Computed values

PBE+U gives SbNi2GaO6 (space group R3) a net magnetic moment of 0.0 μB/atom.
DFT-r2SCAN predicts that Sr₃YNiO₆ (space group R3̄c) has a net magnetic moment of 0.1 μB/atom.
DFT-r2SCAN gives MnO2 (space group Fd-3m) a net magnetic moment of 1.0 μB/atom.
DFT-PBE gives perovskite RbMnF3 (space group Pm-3m) (+1.6% biaxial strain in the (001) plane) a net magnetic moment of 0.0 μB/atom.